First-principles data

reaction ScI3* + Al* → ScI2* + AlI* on Al/Sc-terminated Al3Sc(111) precovered with 16.4 Al per nm², simulation cell of 1.16 nm² in the surface plane
functional: rev-vdW-DF2
remark: the surface itself rearranges
Sc-I distance in the transition state (breaking bond): 4.45 Å
I-Al distance in the transition state (forming bond): 3.22 Å
magnitude of the transition state's imaginary frequency (rigid slab): 36 cm-1
net Bader charge on the adsorbate in the transition state: -0.42 e
zero-point correction to the forward barrier: 0.00 eV